a dielectric-dependent hybrid + SOC gives SrZrO3/Ba0.5Pb0.5ZrO3 on PbSnO3(001) (remark: this method failed a lab check: barrier for electrons) a CBO (second layer relative to the first layer) of -0.894 eV.

a dielectric-dependent hybrid + SOC gives a lanthanum gallate/calcium titanate heterostructure (substrate: SrTiO3(001)) (remark: this method failed a lab check: barrier for electrons) a CBO (second layer relative to the first layer) of -1.75 eV.

HSE06 + SOC predicts that an In0.75Al0.25As0.3125P0.125Sb0.5625/HgMgTe (Hg content 31.25%) heterostructure (substrate: MgSe0.1875Te0.8125(110)) (remark: this method failed a lab check: barrier for electrons) has a CBO (second layer relative to the first layer) of 0.737 eV.

HSE06 + SOC gives an InGaP (In content 50%)/In0.125Al0.5Ga0.375P heterostructure (substrate: GaAs(001)) a CBO (second layer relative to the first layer) of -0.168 eV, a VBO (first layer relative to the second layer) of 0.156 eV, a calculated bandgap of the first layer of 1.94 eV and a calculated bandgap of the second layer of 1.93 eV.

HSE06 + SOC predicts that Al0.5Ga0.5As0.25Sb0.75/AlAs0.0625Sb0.9375 on GaSb(001) has a CBO (second layer relative to the first layer) of 0.229 eV, a VBO (first layer relative to the second layer) of 0.196 eV, a calculated bandgap of the first layer of 1.08 eV and a calculated bandgap of the second layer of 1.50 eV.

HSE06 + SOC gives Zn0.1875Mg0.8125S0.75Te0.25/Hg0.3125Zn0.6875S0.5Se0.5 on GaAs(001) a CBO (second layer relative to the first layer) of -1.16 eV, a VBO (first layer relative to the second layer) of 0.00424 eV, a calculated bandgap of the first layer of 2.80 eV and a calculated bandgap of the second layer of 1.64 eV.

HSE06 + SOC predicts that a gallium antimonide/In0.4375Al0.3125Ga0.25As0.75Sb0.25 heterostructure (substrate: GaSb(001)) has a CBO (second layer relative to the first layer) of -0.396 eV, a VBO (first layer relative to the second layer) of 0.423 eV, a calculated bandgap of the first layer of 0.589 eV and a calculated bandgap of the second layer of 0.615 eV.

a dielectric-dependent hybrid + SOC gives a β-AlGaO3/β-Ga2O3 heterostructure (substrate: β-AlGaO3(001)) a CBO (second layer relative to the first layer) of -0.994 eV, a calculated bandgap of the first layer of 6.35 eV and a calculated bandgap of the second layer of 5.26 eV.

HSE06 + SOC gives a SiGe (Ge content 90.625%)/SiGe (Ge content 78.125%) heterostructure (substrate: Si0.09375Ge0.90625(001)) a CBO (second layer relative to the first layer) of -0.0272 eV, a VBO (first layer relative to the second layer) of 0.0804 eV, a calculated bandgap of the first layer of 0.811 eV and a calculated bandgap of the second layer of 0.864 eV.

HSE06 + SOC predicts that an aluminum phosphide/AlGaP (Al content 31.25%) heterostructure (substrate: GaP(001)) has a CBO (second layer relative to the first layer) of 0.427 eV, a VBO (first layer relative to the second layer) of -0.414 eV, a calculated bandgap of the first layer of 2.20 eV and a calculated bandgap of the second layer of 2.22 eV.

HSE06 + SOC gives a gallium nitride/In0.1875Al0.625Ga0.1875N heterostructure (substrate: GaN(10−10)) a CBO (second layer relative to the first layer) of 0.137 eV, a calculated bandgap of the first layer of 3.22 eV and a calculated bandgap of the second layer of 3.64 eV.

HSE06 + SOC gives an Al0.9375Ga0.0625As0.1875Sb0.8125/AlGaSb (Al content 75%) heterostructure (substrate: GaSb(001)) a CBO (second layer relative to the first layer) of 0.107 eV, a VBO (first layer relative to the second layer) of -0.180 eV, a calculated bandgap of the first layer of 1.42 eV and a calculated bandgap of the second layer of 1.35 eV.

HSE06 + SOC predicts that Si0.6875Ge0.3125/Si0.5Ge0.5 on Si(001) has a CBO (second layer relative to the first layer) of 0.0781 eV, a VBO (first layer relative to the second layer) of -0.193 eV, a calculated bandgap of the first layer of 0.896 eV and a calculated bandgap of the second layer of 0.781 eV.

HSE06 + SOC predicts that a silicon/SiGe (Ge content 9.375%) heterostructure (substrate: Si0.6875Ge0.3125(001)) has a CBO (second layer relative to the first layer) of 0.0732 eV, a VBO (first layer relative to the second layer) of -0.0460 eV, a calculated bandgap of the first layer of 0.918 eV and a calculated bandgap of the second layer of 0.945 eV.

HSE06 + SOC predicts that a zinc telluride/Cd0.75Mg0.25S0.375Se0.625 heterostructure (substrate: ZnTe(001)) has a CBO (second layer relative to the first layer) of -1.11 eV, a VBO (first layer relative to the second layer) of 1.09 eV, a calculated bandgap of the first layer of 1.99 eV and a calculated bandgap of the second layer of 1.97 eV.

HSE06 + SOC gives a MgSTe (Te content 50%)/MgSSe (Se content 50%) heterostructure (substrate: InP(001)) a CBO (second layer relative to the first layer) of -0.228 eV, a VBO (first layer relative to the second layer) of 1.30 eV, a calculated bandgap of the first layer of 2.71 eV and a calculated bandgap of the second layer of 3.79 eV.

HSE06 + SOC predicts that GaAs0.25Sb0.75/In0.1875Al0.25Ga0.5625As0.3125Sb0.6875 on GaAs0.25Sb0.75(001) has a CBO (second layer relative to the first layer) of 0.103 eV, a VBO (first layer relative to the second layer) of 0.0811 eV, a calculated bandgap of the first layer of 0.570 eV and a calculated bandgap of the second layer of 0.755 eV.

a dielectric-dependent hybrid + SOC gives a strontium stannate/lead titanate heterostructure (substrate: AgTaO3(001)) (remark: this method failed a lab check: barrier for electrons) a CBO (second layer relative to the first layer) of -0.370 eV.

HSE06 + SOC predicts that an InGaP (In content 31.25%)/In0.0625Al0.9375As0.5P0.5 heterostructure (substrate: GaP(001)) has a CBO (second layer relative to the first layer) of -0.418 eV, a VBO (first layer relative to the second layer) of 0.255 eV, a calculated bandgap of the first layer of 1.98 eV and a calculated bandgap of the second layer of 1.81 eV.

HSE06 + SOC predicts that a SiGe (Ge content 37.5%)/SiGe (Ge content 68.75%) heterostructure (substrate: Si0.3125Ge0.6875(001)) has a CBO (second layer relative to the first layer) of 0.311 eV, a VBO (first layer relative to the second layer) of -0.184 eV, a calculated bandgap of the first layer of 0.805 eV and a calculated bandgap of the second layer of 0.931 eV.

HSE06 + SOC predicts that a zinc oxide/MgZnO (Mg content 18.75%) heterostructure (substrate: ZnO(0001)) has a CBO (second layer relative to the first layer) of 0.244 eV, a calculated bandgap of the first layer of 2.47 eV and a calculated bandgap of the second layer of 2.86 eV.

HSE06 + SOC gives an In0.375Al0.4375Ga0.1875As/In0.5625Al0.4375As0.0625P0.9375 heterostructure (substrate: InP(001)) a CBO (second layer relative to the first layer) of 0.239 eV, a VBO (first layer relative to the second layer) of 0.330 eV, a calculated bandgap of the first layer of 1.28 eV and a calculated bandgap of the second layer of 1.84 eV.

HSE06 + SOC gives AlAs0.75Sb0.25/In0.75Al0.25As on InP(001) a CBO (second layer relative to the first layer) of -0.538 eV, a VBO (first layer relative to the second layer) of -0.0836 eV, a calculated bandgap of the first layer of 1.50 eV and a calculated bandgap of the second layer of 0.878 eV.

HSE06 + SOC predicts that In0.75Al0.1875Ga0.0625P/Zn0.3125Cd0.6875S on GaAs(110) (remark: this method failed a lab check: barrier for electrons) has a CBO (second layer relative to the first layer) of -0.513 eV.

HSE06 + SOC predicts that GaAs0.125P0.875/In0.125Ga0.875P on GaAs(001) has a CBO (second layer relative to the first layer) of 0.0507 eV, a VBO (first layer relative to the second layer) of 0.0810 eV, a calculated bandgap of the first layer of 1.61 eV and a calculated bandgap of the second layer of 1.75 eV.

HSE06 + SOC gives a Zn0.5Cd0.5Se0.8125Te0.1875/magnesium selenide heterostructure (substrate: InP(001)) a CBO (second layer relative to the first layer) of 0.834 eV, a VBO (first layer relative to the second layer) of 1.15 eV, a calculated bandgap of the first layer of 1.54 eV and a calculated bandgap of the second layer of 3.52 eV.

HSE06 + SOC gives an indium arsenide/In0.6875Al0.3125As0.8125Sb0.1875 heterostructure (substrate: InAs(001)) a CBO (second layer relative to the first layer) of 0.409 eV, a VBO (first layer relative to the second layer) of -0.0450 eV, a calculated bandgap of the first layer of 0.300 eV and a calculated bandgap of the second layer of 0.664 eV.

HSE06 + SOC gives Al0.8125Ga0.1875Sb/In0.0625Al0.9375Sb on In0.0625Al0.9375Sb(001) a CBO (second layer relative to the first layer) of 0.0542 eV, a VBO (first layer relative to the second layer) of 0.0741 eV, a calculated bandgap of the first layer of 1.39 eV and a calculated bandgap of the second layer of 1.52 eV.

HSE06 + SOC predicts that ZnS0.3125Se0.6875/GaAs0.5625P0.4375 on GaAs(110) (remark: this method failed a lab check: barrier for electrons) has a CBO (second layer relative to the first layer) of 0.107 eV.

HSE06 + SOC predicts that a cadmium telluride/CdSeTe (Te content 81.25%) heterostructure (substrate: CdTe(001)) has a CBO (second layer relative to the first layer) of -0.188 eV, a VBO (first layer relative to the second layer) of 0.0496 eV, a calculated bandgap of the first layer of 1.27 eV and a calculated bandgap of the second layer of 1.13 eV.

HSE06 + SOC predicts that a germanium/SiGe (Ge content 34.375%) heterostructure (substrate: Ge(001)) has a CBO (second layer relative to the first layer) of -0.480 eV, a VBO (first layer relative to the second layer) of 0.354 eV, a calculated bandgap of the first layer of 0.716 eV and a calculated bandgap of the second layer of 0.589 eV.

HSE06 + SOC gives a gallium antimonide/In0.625Al0.1875Ga0.1875As0.125Sb0.875 heterostructure (substrate: GaSb(001)) a CBO (second layer relative to the first layer) of -0.110 eV, a VBO (first layer relative to the second layer) of -0.0449 eV, a calculated bandgap of the first layer of 0.589 eV and a calculated bandgap of the second layer of 0.434 eV.